Calculated properties

1. CSe4Y5 (space group I4/m, #87): SevenNet-0 (machine-learned potential) formation enthalpy -1.61 eV atom⁻¹
2. ordered GaP0.4As0.2Sb0.4 (space group I-4m2, #119), -1% biaxial strain in the (001) plane: PET-MAD-S 1.6 (machine-learned potential) volume per atom 23.7 Å3/atom
3. CoFe6Ni5 (space group P2/m, #10), at 6 GPa: GGA-PBEsol volume per atom 10.5 Å3/atom
4. 4H-Ge, +1.5% shear strain between [0001] and [11-20]: optB88-vdW (remark: doubtful: differences from other cells or methods may come from unequal k-meshes, smearings or other settings; without LO-TO splitting) ω_max(Γ) 271 cm⁻¹ [experiment: unstrained Ge (diamond, Fd-3m): highest zone-centre phonon = 300.6 cm⁻¹ (Raman)]